CaGe(BO₃)₂ (R3̄), Ge_{B}, under the most favorable growth conditions for the defect; r²SCAN with HSE06 band edges; formation energy with Fermi level at valence band top (charge +1) -2.24 eV; formation energy with Fermi level at valence band top (charge 0) 2.69 eV; formation energy with Fermi level at valence band top (charge -1) 7.35 eV